Simulation summary

## WMoO$_{6}$, 2D form, under an in-plane biaxial strain of -1.2%
PET-OMAD-S (machine-learned potential) results
energy relative to the unstrained cell: 4.704 meV/atom
mean in-plane stress, positive in tension: -3.605 N/m

## MgZnO$_{2}$ (space group C2/m), +3% [010] uniaxial strain, lateral dimensions fixed
r2SCAN+D3(BJ)-ATM results
energy relative to the unstrained cell: 8.500 meV/atom
uniaxial stress, positive in tension: 9.218 GPa

## GeSiO4 (space group C2), +0.8% biaxial strain in the (001) plane
MACE-MPA-0 (machine-learned potential) results
energy relative to the unstrained cell: 0.435 meV/atom
mean in-plane stress, positive in tension: 0.523 GPa

## CdSiCS (space group P3m1), uniaxial strain ε = -0.5% along [0001]
SevenNet-0 (machine-learned potential) results
energy relative to the unstrained cell: 0.307 meV/atom
uniaxial stress, positive in tension: -1.232 GPa

## kochkarite (PbBi$_{4}$Te$_{7}$) (space group P$\bar{3}$m1), (0001)-plane biaxial strain: +1.5%
PET-OMAD-S+D3(BJ) (machine-learned potential) results
energy relative to the unstrained cell: 1.675 meV/atom
mean in-plane stress, positive in tension: 0.570 GPa

## Mg$_{8}$S$_{7}$Se (space group P3m1), uniaxial strain ε = +1% along [1$\bar{1}$00]
SevenNet-l3i5 (machine-learned potential) results
energy relative to the unstrained cell: 0.400 meV/atom
uniaxial stress, positive in tension: 0.549 GPa

## Sn$_{2}$ZnO$_{3}$, 2D form, under an in-plane biaxial strain of +2%
PET-OMAD-S (machine-learned potential) results
energy relative to the unstrained cell: 5.534 meV/atom
mean in-plane stress, positive in tension: 1.204 N/m

## FeGe2 (space group Fmmm), -2% biaxial strain in the (001) plane
CHGNet 0.3.0 (machine-learned potential) results
energy relative to the unstrained cell: 2.973 meV/atom
mean in-plane stress, positive in tension: -1.369 GPa